Computed values

When BiTe2 in C2/m is calculated with GW (G0W0@r2SCAN), the theoretical smallest direct gap is 0.77 eV, the quasiparticle renormalization factor Z at the VBM is 0.75 and the quasi-particle pole strength at the conduction band bottom is 0.76.
We ran r2SCAN+U+rVV10 on monoclinic TlCrBr₄ in C2/c, No. 15 and found that its mean energy of the filled bromine 4p states measured from the valence band edge is -2.17 eV.